With harmonic transition-state theory on RPBE//rev-vdW-DF2, we obtain for the reaction CH3CH2I* → C2H5* + I* on Mo(110) precovered with 2.9 (CH3)3CN per nm² (1.75 nm² cell) (remark: any barrier to entering the layer is left out) a log10 of the reactive sticking coefficient at 300 °C, neglecting site blocking by the layer of -13.0.
With harmonic transition-state theory on optB88-vdW//rev-vdW-DF2, we obtain for the reaction Ru(cymene)(chd)* → Ru(chd)* + cymene* on Ru(10-15) precovered with 5.9 CO per nm² (1.69 nm² cell, chd: 1,3-cyclohexadiene, cymene: p-cymene) (remark: the same calculation in rev-vdW-DF2 missed its lab check on clean surfaces' barriers; the barrier may be too high, as the path starts above the reactants' lowest state; any barrier to entering the layer is left out; only an estimate, as no saddle converged; may be too fast, as any rise to the separated fragments isn't counted) a log10 of the reactive sticking coefficient at 300 °C, neglecting site blocking by the layer of 0.0.